At the transition-state theory with Eckart tunneling on ωB97M-V//ωB97X-D3(BJ) level, the gas-phase reaction CH3CH2OH + cyclo[OSiH2OSiH2] → CH3CH2OSiH2OSiH2OH (second reactant: a molecular model of a siloxane ring of two Si; surface modeled: silica) (remark: not checked against measurements) shows a log10 of the high-pressure-limit rate constant (cm³ molecule⁻¹ s⁻¹) at 100 °C of -17.8, a log10 of the high-pressure-limit rate constant (cm³ molecule⁻¹ s⁻¹) at 200 °C of -17.1, a log10 of the high-pressure-limit rate constant (cm³ molecule⁻¹ s⁻¹) at 300 °C of -16.6 and a log10 of the high-pressure-limit rate constant (cm³ molecule⁻¹ s⁻¹) at 400 °C of -16.3.

According to r2SCAN+rVV10, Mo adatom on free-standing graphene with a H-passivated six-atom pore (one ring missing), one H on each of the 6 rim atoms (remark: this method missed its lab check; a lower state that displaces an atom of the sheet isn't counted) has a binding energy at the most stable site, relative to the free atom (positive = bound) of 0.56 eV, an energy relative to bulk Mo at its deepest site of 5.43 eV and an energy of the lowest-energy site referenced to the adatom on the pristine sheet of -0.27 eV.

According to r2SCAN meta-GGA, a Ga atom (bonded to 4 O at 1.81 to 1.89 Å) (the lower in coupling of 2 such) in amorphous In-Ga oxide (In:Ga = 1:1) (defect-free, quenched sample 2) (remark: such values missed their lab check; a learned potential made the glass) has a ⁷¹Ga QCC (C_Q) of -26.0 MHz and a quadrupolar asymmetry parameter η_Q of 0.62.

According to B2GP-PLYP-D3(BJ)//ωB97X-D3(BJ), the gas-phase dissociative ionization e⁻ + BCl3(py) → BCl2(py) + Cl⁺ + 2 e⁻ (py: pyridine) (remark: not checked against measurements) has a thermochemical onset at 0 K of 16.67 eV.